A substitutional As impurity at the P site in Na<sub>3</sub>AlP<sub>2</sub> (C2/c) (1 in 8) was studied in PBEsol0, where its calculated largest energy gap near the Fermi level equals 2.749 eV and its calculated energy gap between occupied and unoccupied states equals 2.749 eV.